Q: What does r²SCAN+SOC give for electrons in Ag2GeTeO6 [R3] (remark: The undoped crystal's own electrons and holes change the coefficient by 10 μV/K or more up to 10¹⁸ per cm³ at 900 K, and the second set's often at heavier doping and lower temperature too. Those values hang on the gap, and on giving electrons and holes the same relaxation time. r2SCAN usually makes a gap too narrow. HSE06 gives these bands a gap of 1.97 eV)?
A: The Seebeck coefficient at 600 K (doping 1e+18 per cm³) is -420 μV/K, the Seebeck coefficient at 600 K (doping 1e+19 per cm³) is -229 μV/K and the Seebeck coefficient at 600 K (doping 1e+20 per cm³) is -79 μV/K.

Task: estimate the r²SCAN+SOC result for holes in Tm2S3 [R-3c].
Answer: Seebeck coefficient at 600 K (doping 1e+18 per cm³) 675 μV/K, Seebeck coefficient at 600 K (doping 1e+19 per cm³) 478 μV/K, Seebeck coefficient at 600 K (doping 1e+20 per cm³) 289 μV/K and Seebeck coefficient at 600 K (doping 1e+21 per cm³) 144 μV/K

Q: What does HSE06+SOC give for hole-type charge carriers in KSe3 [C2]?
A: The Seebeck coefficient at 600 K (doping 1e+18 per cm³) is 581 μV/K, the Seebeck coefficient at 600 K (doping 1e+19 per cm³) is 384 μV/K, the Seebeck coefficient at 600 K (doping 1e+20 per cm³) is 200 μV/K and the Seebeck coefficient at 600 K (doping 1e+21 per cm³) is 78 μV/K.

Q: What does HSE06+SOC give for hole-type charge carriers in Hg3TeSe2 [Cc]?
A: The Seebeck coefficient at 600 K (doping 1e+18 per cm³) is -52 μV/K, the Seebeck coefficient at 600 K (doping 1e+19 per cm³) is 44 μV/K, the Seebeck coefficient at 600 K (doping 1e+20 per cm³) is 162 μV/K and the Seebeck coefficient at 600 K (doping 1e+21 per cm³) is 55 μV/K.

Q: What does r²SCAN+SOC give for negative charge carriers (e⁻) in D024 HfPd3 [P63/mmc] (remark: The undoped crystal's own electrons and holes change the coefficient by 10 μV/K or more up to 10²¹ per cm³ at 300 K, up to 10²¹ at 600 K and up to 10²¹ at 900 K, and the second set's often at heavier doping and lower temperature too. Those values, of which some even have their sign reversed, hang on the overlap, and on giving electrons and holes the same relaxation time. HSE06 gives these bands no gap)?
A: The Seebeck coefficient at 600 K (doping 1e+18 per cm³) is 4 μV/K, the Seebeck coefficient at 600 K (doping 1e+19 per cm³) is 4 μV/K, the Seebeck coefficient at 600 K (doping 1e+20 per cm³) is 4 μV/K and the Seebeck coefficient at 600 K (doping 1e+21 per cm³) is 5 μV/K.

Q: What does r²SCAN+SOC give for negative charge carriers (e⁻) in rock-salt cesium bromide [Fm-3m]?
A: The Seebeck coefficient at 600 K (doping 1e+18 per cm³) is -461 μV/K, the Seebeck coefficient at 600 K (doping 1e+19 per cm³) is -267 μV/K and the Seebeck coefficient at 600 K (doping 1e+20 per cm³) is -104 μV/K.

Q: What does r²SCAN+SOC give for hole-type charge carriers in Th(NO3)2(OH)2·2H2O [C2/c] (remark: The holes are so heavy that they may hop rather than move in bands, which the calculation assumes)?
A: The Seebeck coefficient at 600 K (doping 1e+18 per cm³) is 840 μV/K, the Seebeck coefficient at 600 K (doping 1e+19 per cm³) is 642 μV/K, the Seebeck coefficient at 600 K (doping 1e+20 per cm³) is 443 μV/K and the Seebeck coefficient at 600 K (doping 1e+21 per cm³) is 243 μV/K.

Q: What does HSE06+SOC give for hole-type charge carriers in C8H16Au2N8Zn [C2/m]?
A: The Seebeck coefficient at 600 K (doping 1e+18 per cm³) is 648 μV/K, the Seebeck coefficient at 600 K (doping 1e+19 per cm³) is 450 μV/K, the Seebeck coefficient at 600 K (doping 1e+20 per cm³) is 249 μV/K and the Seebeck coefficient at 600 K (doping 1e+21 per cm³) is 39 μV/K.

Q: What does HSE06+SOC give for electrons in Ga2SeS2 [Imm2]?
A: The Seebeck coefficient at 600 K (doping 1e+18 per cm³) is -406 μV/K, the Seebeck coefficient at 600 K (doping 1e+19 per cm³) is -219 μV/K and the Seebeck coefficient at 600 K (doping 1e+20 per cm³) is -103 μV/K.

Q: What does HSE06+SOC give for electrons in Zr3Sn2S8 [C2/m]?
A: The Seebeck coefficient at 600 K (doping 1e+18 per cm³) is -577 μV/K, the Seebeck coefficient at 600 K (doping 1e+19 per cm³) is -381 μV/K, the Seebeck coefficient at 600 K (doping 1e+20 per cm³) is -207 μV/K and the Seebeck coefficient at 600 K (doping 1e+21 per cm³) is -87 μV/K.

Q: What does HSE06+SOC give for holes in SrY2GeN4 [Cmcm]?
A: The Seebeck coefficient at 600 K (doping 1e+18 per cm³) is 706 μV/K, the Seebeck coefficient at 600 K (doping 1e+19 per cm³) is 508 μV/K, the Seebeck coefficient at 600 K (doping 1e+20 per cm³) is 318 μV/K and the Seebeck coefficient at 600 K (doping 1e+21 per cm³) is 150 μV/K.

Task: estimate the r²SCAN+SOC result for hole-type charge carriers in double perovskite Sr2CdTeO6.
Answer: Seebeck coefficient at 600 K (doping 1e+18 per cm³) 809 μV/K, Seebeck coefficient at 600 K (doping 1e+19 per cm³) 611 μV/K, Seebeck coefficient at 600 K (doping 1e+20 per cm³) 413 μV/K and Seebeck coefficient at 600 K (doping 1e+21 per cm³) 221 μV/K

Task: estimate the HSE06+SOC result for holes in Ba3Hf2Se7 [I4/mmm].
Answer: Seebeck coefficient at 600 K (doping 1e+18 per cm³) 638 μV/K, Seebeck coefficient at 600 K (doping 1e+19 per cm³) 442 μV/K, Seebeck coefficient at 600 K (doping 1e+20 per cm³) 259 μV/K and Seebeck coefficient at 600 K (doping 1e+21 per cm³) 143 μV/K

Q: What does r²SCAN+SOC give for electrons in PdSnSe4 [C2/m] (remark: The undoped crystal's own electrons and holes change the coefficient by 10 μV/K or more up to 10¹⁹ per cm³ at 300 K, up to 10²⁰ at 600 K and up to 10²⁰ at 900 K, and the second set's often at heavier doping and lower temperature too. Those values hang on the gap, and on giving electrons and holes the same relaxation time. r2SCAN usually makes a gap too narrow. HSE06 gives these bands a gap of 0.32 eV)?
A: The Seebeck coefficient at 600 K (doping 1e+18 per cm³) is -24 μV/K, the Seebeck coefficient at 600 K (doping 1e+19 per cm³) is -73 μV/K, the Seebeck coefficient at 600 K (doping 1e+20 per cm³) is -245 μV/K and the Seebeck coefficient at 600 K (doping 1e+21 per cm³) is -132 μV/K.

Q: What does r²SCAN+SOC give for hole-type charge carriers in CuAu2InO6 [C2/c] (remark: The undoped crystal's own electrons and holes change the coefficient by 10 μV/K or more up to 10¹⁹ per cm³ at 600 K and up to 10²⁰ at 900 K, and the second set's often at heavier doping and lower temperature too. Those values, of which some even have their sign reversed, hang on the gap, and on giving electrons and holes the same relaxation time. r2SCAN usually makes a gap too narrow. HSE06 gives these bands a gap of 1.81 eV; The holes are so heavy that they may hop rather than move in bands, which the calculation assumes)?
A: The Seebeck coefficient at 600 K (doping 1e+18 per cm³) is 23 μV/K, the Seebeck coefficient at 600 K (doping 1e+19 per cm³) is 568 μV/K, the Seebeck coefficient at 600 K (doping 1e+20 per cm³) is 406 μV/K and the Seebeck coefficient at 600 K (doping 1e+21 per cm³) is 207 μV/K.

Task: estimate the r²SCAN+SOC result for hole-type charge carriers in Ag2SnTeS2 [Cmc21] (remark: The undoped crystal's own electrons and holes change the coefficient by 10 μV/K or more up to 10¹⁸ per cm³ at 600 K and up to 10¹⁹ at 900 K, and the second set's often at heavier doping and lower temperature too. Those values, of which some even have their sign reversed, hang on the gap, and on giving electrons and holes the same relaxation time. r2SCAN usually makes a gap too narrow. HSE06 gives these bands a gap of 1.06 eV).
Answer: Seebeck coefficient at 600 K (doping 1e+18 per cm³) 532 μV/K, Seebeck coefficient at 600 K (doping 1e+19 per cm³) 457 μV/K, Seebeck coefficient at 600 K (doping 1e+20 per cm³) 268 μV/K and Seebeck coefficient at 600 K (doping 1e+21 per cm³) 111 μV/K

Q: What does r²SCAN+SOC give for hole-type charge carriers in Ba3AlSb3 [Cmce] (remark: The undoped crystal's own electrons and holes change the coefficient by 10 μV/K or more up to 10¹⁸ per cm³ at 600 K and up to 10¹⁹ at 900 K, and the second set's often at heavier doping and lower temperature too. Those values hang on the gap, and on giving electrons and holes the same relaxation time. r2SCAN usually makes a gap too narrow. HSE06 gives these bands a gap of 0.80 eV)?
A: The Seebeck coefficient at 600 K (doping 1e+18 per cm³) is 582 μV/K, the Seebeck coefficient at 600 K (doping 1e+19 per cm³) is 426 μV/K, the Seebeck coefficient at 600 K (doping 1e+20 per cm³) is 239 μV/K and the Seebeck coefficient at 600 K (doping 1e+21 per cm³) is 76 μV/K.

Task: estimate the HSE06+SOC result for negative charge carriers (e⁻) in yttrium carbodiimide [R-3c].
Answer: Seebeck coefficient at 600 K (doping 1e+18 per cm³) -758 μV/K, Seebeck coefficient at 600 K (doping 1e+19 per cm³) -559 μV/K, Seebeck coefficient at 600 K (doping 1e+20 per cm³) -362 μV/K and Seebeck coefficient at 600 K (doping 1e+21 per cm³) -169 μV/K

Task: estimate the r²SCAN+SOC result for negative charge carriers (e⁻) in NH4CsF2 [Pnma].
Answer: Seebeck coefficient at 600 K (doping 1e+18 per cm³) -499 μV/K, Seebeck coefficient at 600 K (doping 1e+19 per cm³) -304 μV/K and Seebeck coefficient at 600 K (doping 1e+20 per cm³) -130 μV/K

Q: What does HSE06 give for negative charge carriers (e⁻) in half-Heusler TmNiSb?
A: The Seebeck coefficient at 600 K (doping 1e+18 per cm³) is -22 μV/K, the Seebeck coefficient at 600 K (doping 1e+19 per cm³) is -397 μV/K, the Seebeck coefficient at 600 K (doping 1e+20 per cm³) is -262 μV/K and the Seebeck coefficient at 600 K (doping 1e+21 per cm³) is -90 μV/K.

Task: estimate the HSE06+SOC result for electrons in Li2SnSe3 [Cc].
Answer: Seebeck coefficient at 600 K (doping 1e+18 per cm³) -473 μV/K, Seebeck coefficient at 600 K (doping 1e+19 per cm³) -282 μV/K, Seebeck coefficient at 600 K (doping 1e+20 per cm³) -136 μV/K and Seebeck coefficient at 600 K (doping 1e+21 per cm³) -71 μV/K

Task: estimate the r²SCAN+SOC result for hole-type charge carriers in Mg2HgCdS4 [I-42m].
Answer: Seebeck coefficient at 600 K (doping 1e+18 per cm³) 710 μV/K, Seebeck coefficient at 600 K (doping 1e+19 per cm³) 512 μV/K, Seebeck coefficient at 600 K (doping 1e+20 per cm³) 318 μV/K and Seebeck coefficient at 600 K (doping 1e+21 per cm³) 151 μV/K

Task: estimate the HSE06+SOC result for electrons in KBO2 [R-3c].
Answer: Seebeck coefficient at 600 K (doping 1e+18 per cm³) -514 μV/K, Seebeck coefficient at 600 K (doping 1e+19 per cm³) -318 μV/K and Seebeck coefficient at 600 K (doping 1e+20 per cm³) -139 μV/K

Task: estimate the HSE06+SOC result for negative charge carriers (e⁻) in Ca2W3O8 [Cm].
Answer: Seebeck coefficient at 600 K (doping 1e+18 per cm³) -796 μV/K, Seebeck coefficient at 600 K (doping 1e+19 per cm³) -597 μV/K, Seebeck coefficient at 600 K (doping 1e+20 per cm³) -399 μV/K and Seebeck coefficient at 600 K (doping 1e+21 per cm³) -197 μV/K

Task: estimate the r²SCAN+SOC result for hole-type charge carriers in HfSnO4 [I41md].
Answer: Seebeck coefficient at 600 K (doping 1e+18 per cm³) 660 μV/K, Seebeck coefficient at 600 K (doping 1e+19 per cm³) 463 μV/K, Seebeck coefficient at 600 K (doping 1e+20 per cm³) 268 μV/K and Seebeck coefficient at 600 K (doping 1e+21 per cm³) 104 μV/K

Task: estimate the r²SCAN+SOC result for negative charge carriers (e⁻) in Cd3BeTe4 [I-42m].
Answer: Seebeck coefficient at 600 K (doping 1e+18 per cm³) -324 μV/K, Seebeck coefficient at 600 K (doping 1e+19 per cm³) -147 μV/K and Seebeck coefficient at 600 K (doping 1e+20 per cm³) -63 μV/K

Q: What does r²SCAN+SOC give for negative charge carriers (e⁻) in ScGaAl2O6 [C2/c]?
A: The Seebeck coefficient at 600 K (doping 1e+18 per cm³) is -555 μV/K, the Seebeck coefficient at 600 K (doping 1e+19 per cm³) is -362 μV/K, the Seebeck coefficient at 600 K (doping 1e+20 per cm³) is -206 μV/K and the Seebeck coefficient at 600 K (doping 1e+21 per cm³) is -134 μV/K.

Task: estimate the HSE06+SOC result for negative charge carriers (e⁻) in SrZnSbF [P4/nmm].
Answer: Seebeck coefficient at 600 K (doping 1e+18 per cm³) -253 μV/K, Seebeck coefficient at 600 K (doping 1e+19 per cm³) -252 μV/K and Seebeck coefficient at 600 K (doping 1e+20 per cm³) -78 μV/K

Task: estimate the HSE06+SOC result for hole-type charge carriers in tellurium dioxide [Pmc21].
Answer: Seebeck coefficient at 600 K (doping 1e+18 per cm³) 679 μV/K, Seebeck coefficient at 600 K (doping 1e+19 per cm³) 481 μV/K, Seebeck coefficient at 600 K (doping 1e+20 per cm³) 285 μV/K and Seebeck coefficient at 600 K (doping 1e+21 per cm³) 112 μV/K

Q: What does r²SCAN+SOC give for hole-type charge carriers in TbCuPb [P63mc] (remark: The undoped crystal's own electrons and holes change the coefficient by 10 μV/K or more up to 10²⁰ per cm³ at 300 K, up to 10²⁰ at 600 K and up to 10²¹ at 900 K, and the second set's often at heavier doping and lower temperature too. Those values, of which some even have their sign reversed, hang on the overlap, and on giving electrons and holes the same relaxation time. r2SCAN can close a real gap. In the DFT code and without spin-orbit coupling, HSE06 gives these bands no gap)?
A: The Seebeck coefficient at 600 K (doping 1e+18 per cm³) is -28 μV/K, the Seebeck coefficient at 600 K (doping 1e+19 per cm³) is -28 μV/K, the Seebeck coefficient at 600 K (doping 1e+20 per cm³) is -27 μV/K and the Seebeck coefficient at 600 K (doping 1e+21 per cm³) is 13 μV/K.

Q: What does HSE06+SOC give for negative charge carriers (e⁻) in potassium orthogermanate [P-1]?
A: The Seebeck coefficient at 600 K (doping 1e+18 per cm³) is -483 μV/K, the Seebeck coefficient at 600 K (doping 1e+19 per cm³) is -288 μV/K and the Seebeck coefficient at 600 K (doping 1e+20 per cm³) is -117 μV/K.

Q: What does r²SCAN+SOC give for hole-type charge carriers in KScH2As2O8 [C2/c] (remark: The holes are so heavy that they may hop rather than move in bands, which the calculation assumes)?
A: The Seebeck coefficient at 600 K (doping 1e+18 per cm³) is 841 μV/K, the Seebeck coefficient at 600 K (doping 1e+19 per cm³) is 643 μV/K, the Seebeck coefficient at 600 K (doping 1e+20 per cm³) is 445 μV/K and the Seebeck coefficient at 600 K (doping 1e+21 per cm³) is 248 μV/K.